According to PBEsol, Li<sub>2</sub>RbCs<sub>3</sub>P<sub>2</sub> (space group Pm) (uniaxially strained by +3% along [100]) has a volume of 33.2 Å³ per atom.
At the PBEsol level, AgBGeO<sub>4</sub> (space group I-4) shows a volume of 11.5 Å³ per atom.
At the rVV10 level, Pt<sub>2</sub>TaSe<sub>2</sub>S<sub>3</sub>Te (space group Cm) shows a volume of 22.3 Å³ per atom.
According to r2SCAN, Zn<sub>2</sub>Cd<sub>3</sub>Se<sub>3</sub>Te<sub>2</sub> (space group Cm) has a volume of 28.6 Å³ per atom.
According to PBEsol, RhLi<sub>2</sub>Sb (space group F-43m) has a volume of 14.8 Å³ per atom.
According to PBEsol, AgLuFr<sub>2</sub>I<sub>5</sub>Br (space group I4mm) has a volume of 39.9 Å³ per atom.
According to r2SCAN, SnPbSSe (space group R3m) ((0001)-plane biaxial strain: -3%) (remark: doubtful) has a volume of 26.1 Å³ per atom.
At the r2SCAN level, ordered PbGe<sub>0.4</sub>Si<sub>0.6</sub> (space group Imm2) shows a volume of 30.0 Å³ per atom.